formula  space group  observed  functional  remark  net magnetic moment [μB/atom]
BaNi2Cl6  P-31m  -  r2SCAN+U  the magnetic order is undecided  0.44
TiRhYO5  #36  -  r2SCAN  -  0.00
V8La7O24  #1  -  r2SCAN  the magnetic order is undecided  0.08
Mn2Fe2AlB4  Immm  -  PBEsol  -  0.58
CuIr7Th4  #166  -  r2SCAN  -  0.00
Bi2S5  #2  -  r2SCAN+rVV10  -  0.00
TcNb3  #225  -  r2SCAN  -  0.00
HfFeF6  #71  -  r2SCAN+U  -  0.00
ScIrSbTe5  P4/nmm  -  r2SCAN+rVV10  -  0.00
Mn6V2Nb  #139  -  r2SCAN  -  0.00
Al2BaI8  #118  -  r2SCAN  -  0.00
NiMnO3  R3c  NiMnO3 (R-3): saturation moment per atom = 0.152 μB (0 K)  r2SCAN+U  -  0.20
Mn4W2NbB4  #139  -  r2SCAN  -  0.70
TiK2Te3  #36  -  r2SCANh  -  0.00
AuAgSrGe  #38  -  r2SCAN  -  0.00
Ga3CuO5  #186  -  r2SCAN  -  0.00